Calculated properties

At the rVV10 level, a two-dimensional crystal of ordered Sn0.5Ge0.5S0.5Se1.5 (Cm) (number of layers: 1) shows a formation enthalpy of -0.12 eV atom⁻¹.